Compound; System; Method; Remark; ²H quadrupole coupling constant magnitude C_Q averaged over the 7 sites where the ²H bonds to 1 In and 1 Ga [MHz]; ²H quadrupole coupling constant magnitude C_Q averaged over the 3 sites where the ²H bonds to 1 In and 1 Zn [MHz]
amorphous In-Ga-Zn oxide (In:Ga:Zn = 1:2:1); H on metal at an O vacancy holding one H (charge +1); HSE06 on r2SCAN geometries; "such values missed their lab check, which had only other elements; a learned potential made the glass; some sites include a lasting rearrangement of the glass"; 0.075; 0.055